Computed values

With derived from HSE06, and from the study of doping limits (r2SCAN, against HSE06's band edges), we obtain for BaZn2O3 in Immm an energy difference between the n-type and p-type doping limits of 2.21 eV.
Calculations on Al<sub>4</sub>(P<sub>2</sub>S<sub>6</sub>)<sub>3</sub> in #5 with derived from HSE06, and from the study of doping limits (r2SCAN+rVV10, against HSE06's band edges) yield an energy difference between the n-type and p-type doping limits of 1.64 eV.
Calculations on SrMg2N2 in P-3m1 with derived from HSE06, and from the study of doping limits (r2SCAN, against HSE06's band edges) yield an energy difference between the n-type and p-type doping limits of 2.26 eV.